Q: What does r2SCAN give for orthorhombic Nb<sub>2</sub>Co<sub>3</sub>Ru<sub>3</sub> [Pmmm]?
A: The largest spin moment within a sphere is 1.51 μB.